When TiVI$_6$ (01$\bar{1}$5) (R3, no. 146) is calculated with DFT (r2SCAN) (remark: may be polar), the specific surface energy is 0.1 J/m2.